Computed values

When bcc Ta is calculated with DFT-r2SCAN, the Poisson's ratio (Hill average) is 0.358, the longitudinal speed of sound in a polycrystal is 4.147 km/s, the transverse speed of sound in a polycrystal is 1.953 km/s and the elastic Debye temperature is 249.2 K. Experimentally, Ta (Im-3m) has a Poisson's ratio of 0.342 (bcc), a longitudinal speed of sound of 4.16 km/s, a transverse speed of sound of 2036 m/s (293 K) and a Debye temperature of 245 K (bcc, 298 K). When Sr2UCoO6 [Fm-3m] is calculated with MACE-MPA-0 (machine-learned potential), the Poisson's ratio (Hill average) is 0.366, the longitudinal speed of sound in a polycrystal is 4.761 km/s, the transverse speed of sound in a polycrystal is 2.188 km/s and the elastic Debye temperature is 302.0 K. We ran DFT-PBEsol on Y5IrRhO12 [C2] and found that its Poisson's ratio (Hill average) is 0.315, its longitudinal speed of sound in a polycrystal is 6.318 km/s, its transverse speed of sound in a polycrystal is 3.282 km/s and its elastic Debye temperature is 465.9 K. We ran DFT-PBEsol on ScNi4Au [F-43m] and found that its Poisson's ratio (Hill average) is 0.292, its longitudinal speed of sound in a polycrystal is 5.442 km/s, its transverse speed of sound in a polycrystal is 2.951 km/s and its elastic Debye temperature is 420.5 K. When NaAg3ZrSe4 [P-43m] is calculated with GAM, the Poisson's ratio (Hill average) is 0.322, the longitudinal speed of sound in a polycrystal is 2.688 km/s, the transverse speed of sound in a polycrystal is 1.377 km/s and the elastic Debye temperature is 146.5 K. We ran DFT-PBEsol on HfFeIrGa [F-43m] and found that its Poisson's ratio (Hill average) is 0.301, its longitudinal speed of sound in a polycrystal is 4.972 km/s, its transverse speed of sound in a polycrystal is 2.655 km/s, its elastic Debye temperature is 363.6 K and its mean Fermi velocity is 2.581 10⁵ m/s. We ran DFT-PBEsol on Ni6In2C [Fm-3m] and found that its Poisson's ratio (Hill average) is 0.363, its longitudinal speed of sound in a polycrystal is 5.261 km/s, its transverse speed of sound in a polycrystal is 2.436 km/s and its elastic Debye temperature is 360.1 K. When Mg2Zn4Se4TeS [Cm] is calculated with DFT-PBEsol, the Poisson's ratio (Hill average) is 0.329, the longitudinal speed of sound in a polycrystal is 4.380 km/s, the transverse speed of sound in a polycrystal is 2.210 km/s and the elastic Debye temperature is 255.9 K. When L12 Pt3Pb [Pm-3m] is calculated with DFT-PBEsol, the Poisson's ratio (Hill average) is 0.382, the longitudinal speed of sound in a polycrystal is 3.749 km/s, the transverse speed of sound in a polycrystal is 1.641 km/s and the elastic Debye temperature is 215.3 K. We ran DFT-PBEsol on NbCoSi [F-43m] and found that its Poisson's ratio (Hill average) is 0.269, its longitudinal speed of sound in a polycrystal is 7.240 km/s, its transverse speed of sound in a polycrystal is 4.069 km/s and its elastic Debye temperature is 553.9 K. We ran DFT-PBEsol on Fe2Pd2Ni5 [C2/m] and found that its Poisson's ratio (Hill average) is 0.317, its longitudinal speed of sound in a polycrystal is 5.779 km/s, its transverse speed of sound in a polycrystal is 2.992 km/s and its elastic Debye temperature is 440.1 K. When CsBaIrH6 [F-43m] is calculated with vdW-DF, the Poisson's ratio (Hill average) is 0.350, the longitudinal speed of sound in a polycrystal is 2.847 km/s, the transverse speed of sound in a polycrystal is 1.369 km/s and the elastic Debye temperature is 177.7 K. When MgFeIr2 [Fm-3m] is calculated with rVV10, the Poisson's ratio (Hill average) is 0.295, the longitudinal speed of sound in a polycrystal is 4.792 km/s, the transverse speed of sound in a polycrystal is 2.585 km/s and the elastic Debye temperature is 352.5 K. We ran DFT-PBEsol on Co2ZnSi [Fm-3m] and found that its Poisson's ratio (Hill average) is 0.344, its longitudinal speed of sound in a polycrystal is 6.373 km/s, its transverse speed of sound in a polycrystal is 3.112 km/s and its elastic Debye temperature is 472.1 K. When AgTeCl6 [Fm-3m] is calculated with PET-MAD-S 1.6 (machine-learned potential), the Poisson's ratio (Hill average) is 0.382, the longitudinal speed of sound in a polycrystal is 3.974 km/s, the transverse speed of sound in a polycrystal is 1.737 km/s and the elastic Debye temperature is 182.1 K. When Au3TaSe4 [P-43m] is calculated with DFT-PBEsol, the Poisson's ratio (Hill average) is 0.284, the longitudinal speed of sound in a polycrystal is 2.663 km/s, the transverse speed of sound in a polycrystal is 1.463 km/s and the elastic Debye temperature is 161.5 K.